DFT-HSE06 predicts that H on O's site in MgO [Fm-3m] (charge +1) has a distance from H to Mg (the 6 nearest Mg) of 2.19 Å and a stretching force constant between H and Mg (the 6 nearest Mg) of -0.4 eV/Å².